AlIn4Mg2Sn4Zn (I222, #23) by r²SCAN => ΔH_f 0.02 eV/atom
AgAlS2 (R-3m, #166) by vdW-DF2 (remark: doubtful: it includes the strain energy of another functional's geometry) => ΔH_f -0.88 eV/atom
As2Au3K3 (R-3m, #166) by PET-OMat-S (machine-learned potential) => ΔH_f -0.50 eV/atom
Rh5Sn (C2/m) by vdW-DF-cx (remark: doubtful: it includes the strain energy of another functional's geometry) => ΔH_f -0.14 eV/atom